DFT results

In₂Ga₂SSe₃ in P3m1, trigonal, +2% biaxial strain parallel to (0001) by PBE+D3(BJ) → frequency of the lowest Γ-point optical mode (negative values denote imaginary frequencies) 20.60 cm-1
Cd₂SnSe₃ in P-3m1, trigonal by PBE → frequency of the lowest Γ-point optical mode (negative values denote imaginary frequencies) 41.60 cm-1
BaPbHf₂O₆ in Amm2, orthorhombic by MACE-MPA-0+D3(BJ) (machine-learned potential) → frequency of the lowest Γ-point optical mode (negative values denote imaginary frequencies) -26.88 cm-1
TaTe2 in R-3m, -1.5% uniaxial strain along [11-20] by LDA → frequency of the lowest Γ-point optical mode (negative values denote imaginary frequencies) 111.6 cm-1
InGaSe2 in R3m, +4.5% uniaxial strain along [1-100] by rev-vdW-DF2 → frequency of the lowest Γ-point optical mode (negative values denote imaginary frequencies) 43.52 cm-1
α-tin(II) oxide in P4/nmm, tetragonal, +3.6% biaxial strain parallel to (001) by r²SCAN+rVV10 → frequency of the lowest Γ-point optical mode (negative values denote imaginary frequencies) 106.4 cm-1
LiNiAl2 in Fm-3m by LDA → frequency of the lowest Γ-point optical mode (negative values denote imaginary frequencies) 231.2 cm-1
Ba₂ScTaO₆ in Pmm2, orthorhombic by PBE → frequency of the lowest Γ-point optical mode (negative values denote imaginary frequencies) -110.0 cm-1